When Hf3Co2Pt2Si5 (Pmm2) is calculated with r²SCAN, the density of states within about 0.4 eV of the Fermi level is 0.449 states/eV per atom. We ran GGA-PBEsol on orthorhombic Mg2NiS4 (magnesium nickel sulfide) (Imma) and found that its density of states within about 0.4 eV of the Fermi level is 0.475 states/eV per atom. When NbSn4 (I-42m) (on the lattice of VSn4) is calculated with r²SCAN, the density of states within about 0.4 eV of the Fermi level is 0.644 states/eV per atom. When Cu2ZnGaTe4 (Fmm2) is calculated with r2SCAN+SOC, the density of states within about 0.4 eV of the Fermi level is 0.412 states/eV per atom. We ran r²SCAN on trigonal SrY2S3 (strontium yttrium sulfide) (P-3m1) (input structure: variant 1 in space group P-3m1) and found that its density of states within about 0.4 eV of the Fermi level is 0.345 states/eV per atom. When trigonal Pt3TiS4Se4 (P3m1) (pressure: 1 GPa) is calculated with rev-vdW-DF2, the density of states within about 0.4 eV of the Fermi level is 0.332 states/eV per atom. We ran HSE06 on monoclinic intermetallic Ni3Zn2PtCu9 (Cm) and found that its density of states within about 0.4 eV of the Fermi level is 0.343 states/eV per atom. When CaGeTe2O8 (R-3m) is calculated with SCAN, the density of states within about 0.4 eV of the Fermi level is 0.214 states/eV per atom. When trigonal Sc3UCo6Ge2 (scandium uranium cobalt germanide) (P3m1) (+2% (0001) biaxial strain) is calculated with PBEsol+SOC, the density of states within about 0.4 eV of the Fermi level is 1.060 states/eV per atom, the energy relative to the unstrained cell is 9.513 meV/atom and the mean in-plane stress, positive in tension is 5.354 GPa. When monoclinic intermetallic Ca5Au2 (C2/c) is calculated with WC, the density of states within about 0.4 eV of the Fermi level is 0.800 states/eV per atom. We ran LAK on trigonal Ge5Si10C (P3m1) (+2% (0001) biaxial strain) and found that its density of states within about 0.4 eV of the Fermi level is 0.040 states/eV per atom. We ran LDA on monoclinic AlGa5N4As2 (Cm) and found that its density of states within about 0.4 eV of the Fermi level is 0.097 states/eV per atom. When orthorhombic intermetallic FeCo3 (Pmmn) is calculated with GGA-PBEsol, the density of states within about 0.4 eV of the Fermi level is 1.569 states/eV per atom, the spin polarisation near the Fermi level is -0.44 % and the largest spin moment on one atom is 2.331 μB. When ZrPtNi3Pd (Cc) is calculated with BEEF-vdW, the density of states within about 0.4 eV of the Fermi level is 1.038 states/eV per atom. When tetragonal WVO4 (tungsten vanadium oxide) (I4_1md) (uniaxial strain ∥ [100]: +3%) is calculated with GGA-PBEsol, the density of states within about 0.4 eV of the Fermi level is 0.410 states/eV per atom, the energy relative to the unstrained cell is 11.47 meV/atom and the uniaxial stress, positive in tension is 12.50 GPa. When tetragonal La2MnPt3As4 (lanthanum manganese platinum arsenide) (P-4m2) (spin-polarized, FM) is calculated with GGA-PBEsol, the density of states within about 0.4 eV of the Fermi level is 0.507 states/eV per atom, the spin polarisation near the Fermi level is -33.07 % and the largest spin moment on one atom is 3.381 μB.